First-principles data

When the point defect H<sub>i</sub> in Sc<sub>3</sub>TiRh<sub>4</sub>BiTe<sub>3</sub> (P-43m) is calculated with r2SCAN+rVV10, against HSE06's band edges, the donor level below the CBM is 0.64 eV, the acceptor energy level E<sub>A</sub> measured from the top of the valence band is 0.49 eV, the min(E<sub>T</sub> − E<sub>V</sub>, E<sub>C</sub> − E<sub>T</sub>) for the deepest defect level is 0.49 eV and the formation energy of H_i⁺ at the VBM is 1.39 eV.
We ran r2SCAN, against HSE06's band edges on the point defect P<sub>S</sub> in Cs<sub>2</sub>Zn<sub>3</sub>Te<sub>2</sub>S<sub>2</sub> (Ima2) and found that its donor level below the CBM is 2.14 eV, its acceptor transition level of the dopant relative to the valence-band maximum is 0.91 eV and its min(E<sub>T</sub> − E<sub>V</sub>, E<sub>C</sub> − E<sub>T</sub>) for the deepest defect level is 0.91 eV.
When Te vacancy in Cs5Cd4As2Te2I3 (P4/mmm) is calculated with r2SCAN+rVV10, against HSE06's band edges, the donor level below the CBM is 1.62 eV, the acceptor energy level E<sub>A</sub> measured from the top of the valence band is 2.10 eV and the min(E<sub>T</sub> − E<sub>V</sub>, E<sub>C</sub> − E<sub>T</sub>) for the deepest defect level is 0.50 eV.
We ran r2SCAN, against HSE06's band edges on the point defect H<sub>i</sub> in Tl<sub>2</sub>CaTe<sub>2</sub> (R-3m) and found that its donor level below the CBM is 1.04 eV, its acceptor energy level E<sub>A</sub> measured from the top of the valence band is 0.06 eV, its min(E<sub>T</sub> − E<sub>V</sub>, E<sub>C</sub> − E<sub>T</sub>) for the deepest defect level is 0.06 eV and its formation energy of H_i⁺ at the VBM is 1.94 eV.
When the point defect Pd<sub>Ag</sub> in AgPHSF (P2<sub>1</sub>/c) is calculated with r2SCAN, against HSE06's band edges, the donor level below the CBM is 2.32 eV, the acceptor energy level E<sub>A</sub> measured from the top of the valence band is 1.26 eV, the min(E<sub>T</sub> − E<sub>V</sub>, E<sub>C</sub> − E<sub>T</sub>) for the deepest defect level is 1.26 eV, the peak position of the acceptor luminescence band is 1.10 eV and the classical capture barrier is 0.31 eV.
When the point defect H<sub>i</sub> in NiHf<sub>3</sub>S<sub>6</sub> (P2<sub>1</sub>/m) is calculated with r2SCAN, against HSE06's band edges, the donor level below the CBM is 0.22 eV, the min(E<sub>T</sub> − E<sub>V</sub>, E<sub>C</sub> − E<sub>T</sub>) for the deepest defect level is 0.22 eV, the acceptor energy level E<sub>A</sub> measured from the top of the valence band is 0.93 eV and the formation energy of H_i⁺ at the VBM is 0.78 eV.
We ran r2SCAN, against HSE06's band edges on the point defect H<sub>i</sub> in NaGaSiO<sub>4</sub> (R3) and found that its donor level below the CBM is 1.53 eV, its acceptor energy level E<sub>A</sub> measured from the top of the valence band is 4.39 eV, its min(E<sub>T</sub> − E<sub>V</sub>, E<sub>C</sub> − E<sub>T</sub>) for the deepest defect level is 1.53 eV and its formation energy of interstitial H⁺ with the Fermi level at the valence band maximum (H<sub>2</sub> gas reference) is -2.28 eV.
When the point defect N<sub>O</sub> in wadsleyite (Mg<sub>2</sub>SiO<sub>4</sub>) (Imma) is calculated with r2SCAN, against HSE06's band edges, the donor level below the CBM is 5.28 eV, the acceptor energy level E<sub>A</sub> measured from the top of the valence band is 3.00 eV and the N defect level depth (deepest level) is 3.00 eV.
We ran r2SCAN, against HSE06's band edges on the point defect Cl<sub>i</sub> in YIn<sub>2</sub>SbO<sub>7</sub> (Cmcm) and found that its donor level below the CBM is 1.34 eV and its min(E<sub>T</sub> − E<sub>V</sub>, E<sub>C</sub> − E<sub>T</sub>) for the deepest defect level is 1.34 eV.
We ran r2SCAN+rVV10, against HSE06's band edges on the point defect H<sub>i</sub> in molybdenite (MoS<sub>2</sub>) (P6<sub>3</sub>/mmc) and found that its donor level below the CBM is 0.48 eV, its min(E<sub>T</sub> − E<sub>V</sub>, E<sub>C</sub> − E<sub>T</sub>) for the deepest defect level is 0.48 eV and its formation energy of H_i⁺ at the VBM is 1.26 eV.
We ran r2SCAN+rVV10, against HSE06's band edges on the point defect H<sub>i</sub> in MgZnTe<sub>2</sub> (I-42d) and found that its donor level below the CBM is 1.64 eV, its acceptor energy level E<sub>A</sub> measured from the top of the valence band is 1.15 eV, its min(E<sub>T</sub> − E<sub>V</sub>, E<sub>C</sub> − E<sub>T</sub>) for the deepest defect level is 1.15 eV and its formation energy of H_i⁺ at the VBM is 0.89 eV.
We ran r2SCAN, against HSE06's band edges on the point defect H<sub>i</sub> in ScTiRh<sub>2</sub>SbTe (P-4m2) and found that its donor level below the CBM is 0.47 eV, its acceptor energy level E<sub>A</sub> measured from the top of the valence band is 0.79 eV, its min(E<sub>T</sub> − E<sub>V</sub>, E<sub>C</sub> − E<sub>T</sub>) for the deepest defect level is 0.47 eV and its formation energy of interstitial H⁺ with the Fermi level at the valence band maximum (H<sub>2</sub> gas reference) is 1.11 eV.